We ran r²SCAN+rVV10 with HSE06 band edges on Ba on Cs's site in CsHoCdTe3 (Cmcm) (in the growth that favours it most) and found that its E$_{form}$ (E$_{F}$ at midgap) is 0.68 eV.
We ran r²SCAN with HSE06 band edges on a missing O atom in Li$_{8}$Ta$_{2}$O$_{9}$ (P$\bar{1}$, triclinic) (Wyckoff 2i, x = 0.42, y = 0.36, z = 0.06, growth conditions giving the defect its lowest formation energy) and found that its E$_{form}$ (E$_{F}$ at midgap) is -0.76 eV.
We ran r²SCAN+rVV10 with HSE06 band edges on Se on S's site in Cd4SeS3 (Pmn21) (site 4b at 0.25 0.33 0.11, in the growth that favours it most) and found that its E$_{form}$ (E$_{F}$ at midgap) is 0.06 eV.
We ran r²SCAN with HSE06 band edges on a Bi-on-Al antisite defect in Bi$_{2}$Al$_{4}$O$_{9}$ (Pbam, orthorhombic) (4e site at (0, 0, 0.26), most favorable growth conditions for the defect) and found that its E$_{form}$ (E$_{F}$ at midgap) is 2.99 eV.